Calculated properties

Crystal; Symmetry; Functional; Remark; ΔEf [eV/atom]
Zr₂Ni₂Sn; Cmmm, #65; PBEsol; -; -0.60
Al3PAs2; I-4m2; vdW-DF3-opt1; -; -0.58
LaV2Si2C; P4/mmm; LAK; doubtful: it includes the strain energy of another functional's geometry; -0.61
In3Al3N2Sb4; P3m1; HSE06; -; 0.13
Zr₄TiHfN₆; P3m1, #156; r2SCAN; -; -1.92
BaAgSn; P-6m2, #187; r2SCAN; -; -0.54
Ge₃Si; C2/m, #12; LDA; -; 0.01
YNiAuZn; R3m, #160; vdW-DF-C09; -; -0.47